Simulation summary

## NaBHfO4 (space group I-4, tetragonal)
MACE-MPA-0 (machine-learned potential) results
volume: 14 Å³ per atom

## Hg7S3Te4 (space group Imm2, orthorhombic)
r2SCAN results
density: 7.676 g/cm³
mean distance to the nearest neighbour: 2.673 Å
lattice constant a: 4.448 Å
lattice constant b: 31.24 Å
lattice constant c: 6.260 Å
mean distance from the Hg site to its 4 nearest neighbours: 2.732 Å

## V2InC (space group P63/mmc, hexagonal)
HSE06 results
calculated band gap: 0.0 eV

## CuAu-ordered AlGaN2, m/n superlattice, m = 1, n = 1
GW (G0W0@HSE06) results
calculated band gap: 4.9 eV